Calculated properties

Formula	Symmetry	System	Functional	Remark	Result
unsupported single-layer h-BN containing one N monovacancy (V_N) with a single Br atom on it	-	the relaxed defect's two sides differ, and one is called the upper	HSE06-D3(BJ) on r2SCAN+rVV10 geometries	barely checked against measurements	adsorption energy at the most favorable site (isolated-atom reference, positive if exothermic) 4.08 eV; energy relative to ½ Br2 (at its deepest site) -2.93 eV; energy relative to an adatom on the pristine sheet (at its deepest site) -3.65 eV
single Ti atom on freestanding 1T-PtS2 monolayer with one S vacancy in the top S layer	-	-	r2SCAN+rVV10	this method missed its lab check; a lower state that displaces an atom of the sheet isn't counted	adsorption energy at the most stable site, relative to the isolated atom (positive = bound) 5.93 eV; E_f at the lowest-energy site (μ_Ti = bulk Ti) -1.05 eV
one K atom on free-standing monolayer 1H-WSe2 with two neighbouring Se vacancies in the upper face	-	-	RPBE on r2SCAN+rVV10 geometries	the same calculation in r2SCAN+rVV10 missed its lab check	adsorption energy at the most stable site, relative to the isolated atom (positive = bound) 1.75 eV; E_TS (through-sheet penetration, free atom = 0) 6.43 eV; energy at the most stable site relative to an adatom on the pristine sheet -1.29 eV; energy of the penetration transition state referenced to the adatom on the pristine sheet 6.89 eV
Cu	Fm-3m	C_i–Cl_Cu defect pair, 108-atom host supercell, defects separated by 2.74 Å, no host atom adjacent to both, 5 copper atoms next to the carbon	PBEsol on rescaled r2SCAN geometries	not checked against measurements	binding energy E_b (positive values indicate an attractive interaction) -0.364 eV
one Nb atom on free-standing graphene with a 21.8° tilt boundary of pentagons and heptagons	-	-	RPBE on r2SCAN+rVV10 geometries	the same calculation in r2SCAN+rVV10 missed its lab check	adsorption energy at the most stable site, relative to the isolated atom (positive = bound) 1.72 eV; E_TS (through-sheet penetration, free atom = 0) 1.98 eV; energy at the most stable site relative to an adatom on the pristine sheet -0.99 eV; energy of the penetration transition state referenced to the adatom on the pristine sheet 2.71 eV
Au single atom on defective free-standing 1H-MoSe2 monolayer with a four-atom vacancy (1 Mo + 3 neighbouring Se) cut from the upper side	-	-	rev-vdW-DF2 on r2SCAN+rVV10 geometries	the same calculation in r2SCAN+rVV10 missed its lab check	adsorption energy at the most stable site, relative to the isolated atom (positive = bound) 3.29 eV; E_TS (through-sheet penetration, free atom = 0) -2.82 eV; energy at the most stable site relative to an adatom on the pristine sheet -2.35 eV; energy of the penetration transition state referenced to the adatom on the pristine sheet -1.88 eV
Ta	Im-3m	H_i-N_i defect pair, supercell of 108 sites, pair distance 4.08 Å, 1 shared host neighbour, H with 4 and N with 6 neighbouring Ta	RPBE on rescaled r2SCAN geometries	not checked against measurements	binding energy E_b (positive values indicate an attractive interaction) 0.054 eV
single V adatom on a free-standing pristine 1T-PtS2 monolayer	-	-	rev-vdW-DF2 on r2SCAN+rVV10 geometries	the same calculation in r2SCAN+rVV10 missed its lab check	adsorption energy at the most stable site, relative to the isolated atom (positive = bound) 5.06 eV; E_TS (through-sheet penetration, free atom = 0) -3.36 eV
one cobalt atom on a free-standing, defect-free graphene sheet	-	-	rev-vdW-DF2 on r2SCAN+rVV10 geometries	the same calculation in r2SCAN+rVV10 missed its lab check	adsorption energy at the most stable site, relative to the isolated atom (positive = bound) 0.78 eV; E_TS (through-sheet penetration, free atom = 0) 6.21 eV
K adatom on a free-standing InSe monolayer containing a single top-layer Se vacancy	-	-	RPBE on r2SCAN+rVV10 geometries	the same calculation in r2SCAN+rVV10 missed its lab check	adsorption energy at the most stable site, relative to the isolated atom (positive = bound) 1.89 eV; E_TS (through-sheet penetration, free atom = 0) 1.46 eV; energy at the most stable site relative to an adatom on the pristine sheet -0.61 eV; energy of the penetration transition state referenced to the adatom on the pristine sheet 2.74 eV
single Au atom on free-standing monolayer 1H-MoTe2 with one Te of the top layer substituted by O	-	-	HSE06+rVV10 on r2SCAN+rVV10 geometries	the same calculation in r2SCAN+rVV10 missed its lab check; a site away from the opening is lower	adsorption energy at the most stable site, relative to the isolated atom (positive = bound) 1.23 eV; energy at the most stable site relative to an adatom on the pristine sheet 0.02 eV
Ga (single atom) / free-standing pristine 1L GaS	-	-	RPBE on r2SCAN+rVV10 geometries	the same calculation in r2SCAN+rVV10 missed its lab check	adsorption energy at the most stable site, relative to the isolated atom (positive = bound) 0.46 eV; E_TS (through-sheet penetration, free atom = 0) 1.68 eV
single Ga adatom on a free-standing h-BN monolayer containing a divacancy	-	-	RPBE on r2SCAN+rVV10 geometries	the same calculation in r2SCAN+rVV10 missed its lab check	adsorption energy at the most stable site, relative to the isolated atom (positive = bound) 5.28 eV; energy at the most stable site relative to an adatom on the pristine sheet -5.35 eV
isolated Cu atom on defective free-standing ML 1H-WS2 (one V_S, upper S sublayer)	-	-	rev-vdW-DF2 on r2SCAN+rVV10 geometries	the same calculation in r2SCAN+rVV10 missed its lab check	adsorption energy at the most stable site, relative to the isolated atom (positive = bound) 2.68 eV; E_TS (through-sheet penetration, free atom = 0) 2.94 eV; energy at the most stable site relative to an adatom on the pristine sheet -1.57 eV; energy of the penetration transition state referenced to the adatom on the pristine sheet 4.05 eV
W single atom on defective free-standing 1H-MoS2 monolayer with one missing Mo atom	-	-	r2SCAN+rVV10	this method missed its lab check	adsorption energy at the most stable site, relative to the isolated atom (positive = bound) 15.70 eV; E_f at the lowest-energy site (μ_W = bulk W) -7.34 eV; energy at the most stable site relative to an adatom on the pristine sheet -13.77 eV
lone indium atom on a free-standing one-layer 1H-MoS2 membrane with a small pore of two neighbouring missing S columns	-	-	RPBE on r2SCAN+rVV10 geometries	the same calculation in r2SCAN+rVV10 missed its lab check	adsorption energy at the most stable site, relative to the isolated atom (positive = bound) 2.06 eV; E_TS (through-sheet penetration, free atom = 0) 1.40 eV; energy at the most stable site relative to an adatom on the pristine sheet -1.39 eV; energy of the penetration transition state referenced to the adatom on the pristine sheet 2.07 eV
single Mg atom on freestanding 1T-HfSe2 monolayer with one Se vacancy in the top Se layer	-	-	rev-vdW-DF2 on r2SCAN+rVV10 geometries	the same calculation in r2SCAN+rVV10 missed its lab check	adsorption energy at the most stable site, relative to the isolated atom (positive = bound) 1.38 eV; energy at the most stable site relative to an adatom on the pristine sheet -0.29 eV
Al	Fm-3m	Mn–Mn solute pair (both atoms on Al lattice sites), supercell size 108 sites, actual separation 4.87 Å, lattice-site separation 4.88 Å, 2 shared neighboring host atoms, ↑↓ spin configuration	PBEsol on rescaled r2SCAN geometries	the same calculation in r2SCAN missed its lab check on indium's pairs in Cu and Ag; takes r2SCAN's k-mesh correction, which is too large for this functional; may not be converged with the k-mesh	binding energy E_b (positive values indicate an attractive interaction) 0.081 eV
one Rh atom on free-standing graphene with a single C vacancy whose 3 rim atoms are replaced by N	-	-	HSE06+rVV10 on r2SCAN+rVV10 geometries	the same calculation in r2SCAN+rVV10 missed its lab check	adsorption energy at the most stable site, relative to the isolated atom (positive = bound) 4.01 eV; E_TS (through-sheet penetration, free atom = 0) -1.07 eV; energy at the most stable site relative to an adatom on the pristine sheet -2.74 eV; energy of the penetration transition state referenced to the adatom on the pristine sheet 0.21 eV
one Au atom on free-standing monolayer InSe with one Se vacancy in the upper face	-	-	r2SCAN+rVV10	this method missed its lab check	adsorption energy at the most stable site, relative to the isolated atom (positive = bound) 3.26 eV; E_TS (through-sheet penetration, free atom = 0) -1.01 eV; E_f at the lowest-energy site (μ_Au = bulk Au) 0.55 eV; saddle-point energy for Au permeation through the sheet, relative to bulk Au 2.80 eV; energy at the most stable site relative to an adatom on the pristine sheet -2.22 eV; energy of the penetration transition state referenced to the adatom on the pristine sheet 0.03 eV
isolated Pt adatom on free-standing graphene containing a Stone-Wales defect	-	-	r2SCAN+rVV10	this method missed its lab check	adsorption energy at the most stable site, relative to the isolated atom (positive = bound) 2.45 eV; E_TS (through-sheet penetration, free atom = 0) 1.63 eV; E_f at the lowest-energy site (μ_Pt = bulk Pt) 3.66 eV; saddle-point energy for Pt permeation through the sheet, relative to bulk Pt 7.74 eV; energy at the most stable site relative to an adatom on the pristine sheet -0.71 eV; energy of the penetration transition state referenced to the adatom on the pristine sheet 3.38 eV
one Na atom on free-standing pristine monolayer h-BN	-	-	r2SCAN+rVV10	this method missed its lab check	adsorption energy at the most stable site, relative to the isolated atom (positive = bound) 0.14 eV; E_TS (through-sheet penetration, free atom = 0) 9.18 eV; E_f at the lowest-energy site (μ_Na = bulk Na) 0.99 eV; saddle-point energy for Na permeation through the sheet, relative to bulk Na 10.31 eV
one Co atom on free-standing monolayer 1T-HfSe2 with two Se vacancies, one in each face and as close as they can be	-	-	HSE06+rVV10 on r2SCAN+rVV10 geometries	the same calculation in r2SCAN+rVV10 missed its lab check; may not be converged; the empty opening is metastable	adsorption energy at the most stable site, relative to the isolated atom (positive = bound) 3.61 eV; E_TS (through-sheet penetration, free atom = 0) -2.54 eV; energy at the most stable site relative to an adatom on the pristine sheet -0.97 eV; energy of the penetration transition state referenced to the adatom on the pristine sheet 0.10 eV
one Zn atom on free-standing monolayer 1T-TiS2 with two S vacancies, one in each face and as close as they can be	-	-	HSE06+rVV10 on r2SCAN+rVV10 geometries	the same calculation in r2SCAN+rVV10 missed its lab check; the empty opening is metastable	adsorption energy at the most stable site, relative to the isolated atom (positive = bound) 1.03 eV; E_TS (through-sheet penetration, free atom = 0) -0.05 eV; energy at the most stable site relative to an adatom on the pristine sheet -0.33 eV; energy of the penetration transition state referenced to the adatom on the pristine sheet 0.65 eV
one Re atom on free-standing monolayer h-BN with a 21.8° tilt boundary of pentagons and heptagons, with B-B bonds	-	-	HSE06+rVV10 on r2SCAN+rVV10 geometries	the same calculation in r2SCAN+rVV10 missed its lab check; a second code binds it more weakly	adsorption energy at the most stable site, relative to the isolated atom (positive = bound) 0.95 eV; E_TS (through-sheet penetration, free atom = 0) 1.14 eV
one W atom on free-standing graphene with a single C vacancy, at 2% biaxial tension	-	-	RPBE on r2SCAN+rVV10 geometries	the same calculation in r2SCAN+rVV10 missed its lab check	adsorption energy at the most stable site, relative to the isolated atom (positive = bound) 8.35 eV; E_TS (through-sheet penetration, free atom = 0) -4.47 eV; energy at the most stable site relative to an adatom on the pristine sheet -8.18 eV; energy of the penetration transition state referenced to the adatom on the pristine sheet -4.31 eV
isolated Ir atom on suspended defect-free single-layer h-BN, strained 4% biaxially in tension	-	-	RPBE on r2SCAN+rVV10 geometries	the same calculation in r2SCAN+rVV10 missed its lab check	adsorption energy at the most stable site, relative to the isolated atom (positive = bound) 0.77 eV; E_TS (through-sheet penetration, free atom = 0) 3.02 eV
Rh single atom on defective free-standing 1H-MoS2 monolayer with a four-atom vacancy (1 Mo + 3 neighbouring S) cut from the upper side	-	-	r2SCAN+rVV10	this method missed its lab check	adsorption energy at the most stable site, relative to the isolated atom (positive = bound) 6.67 eV; E_f at the lowest-energy site (μ_Rh = bulk Rh) -0.88 eV; energy at the most stable site relative to an adatom on the pristine sheet -3.68 eV
single Sb adatom on a free-standing pristine 1T-HfSe2 monolayer	-	-	RPBE on r2SCAN+rVV10 geometries	the same calculation in r2SCAN+rVV10 missed its lab check; may not be converged	adsorption energy at the most stable site, relative to the isolated atom (positive = bound) 0.03 eV; E_TS (through-sheet penetration, free atom = 0) 2.27 eV
Mo	Im-3m	pair of substitutional titanium (replacing molybdenum) and interstitial carbon atoms, 108 atoms in the defect-free supercell	RPBE on rescaled r2SCAN geometries	not checked against measurements; the interaction reaches far, so further shells and periodic images may matter	E_bind for the most energetically favourable geometry found (positive if bound) 0.222 eV
single Mo adatom on a free-standing pristine 1T-TiS2 monolayer	-	-	rev-vdW-DF2 on r2SCAN+rVV10 geometries	the same calculation in r2SCAN+rVV10 missed its lab check	adsorption energy at the most stable site, relative to the isolated atom (positive = bound) 5.57 eV; E_TS (through-sheet penetration, free atom = 0) -3.91 eV
Sc single atom on defective free-standing 1H-WSe2 monolayer with one missing W atom	-	-	rev-vdW-DF2 on r2SCAN+rVV10 geometries	the same calculation in r2SCAN+rVV10 missed its lab check	adsorption energy at the most stable site, relative to the isolated atom (positive = bound) 9.71 eV; E_TS (through-sheet penetration, free atom = 0) -5.20 eV; energy at the most stable site relative to an adatom on the pristine sheet -8.22 eV; energy of the penetration transition state referenced to the adatom on the pristine sheet -3.71 eV